| compound | space group | case | functional | remark | highest zone-center phonon [cm⁻¹] |
|---|---|---|---|---|---|
| rhombohedral gold aluminum nitride AuAlN₂ | R3m | - | PET-MAD-S 1.6 (machine-learned potential) | without LO-TO splitting | 699 |
| O1-NiO₂ | - | -1.5% (0001) biaxial strain | PBE+D3(BJ) | without LO-TO splitting | 647 |